We ran r²SCAN on r²SCAN+rVV10 geometries on a C atom (bonded to H and 2 C; one of 4 alike) of intact adsorbed benzene on Ge(100)-p(2×2) (clean, buckled dimers) (surface concentration Γ = 0.78 nm⁻²) and found that its Q_Bader of C (ground state) is -0.11 e, its Bader charge on core-ionised C, counting the hole's positive charge is -1.24 e and its gain in QTAIM electron population of the adsorbate due to the core hole (exaggerates the charge transfer) is 0.41.
When a C atom (in C5H5Mg; bonded to H and 2 C; one of 2 alike) of the adsorbed product of the step N-H* + MgCp2 → N-Mg(C5H5)* + CpH on AlN(10-10) fully covered with Al-NH2 and N-H groups (one NH2 per top Al, one H per top N) (surface concentration Γ = 1.08 nm⁻²) is calculated with r²SCAN on r²SCAN+rVV10 geometries (remark: the product may have lower forms), the Q_Bader of C (ground state) is -0.16 e, the Bader charge on core-ionised C, counting the hole's positive charge is -1.24 e, the gain in QTAIM electron population of the adsorbate due to the core hole (exaggerates the charge transfer) is 0.11 and the CLS_max − CLS_min for C 1s over like atoms (initial state) is 0.14 eV.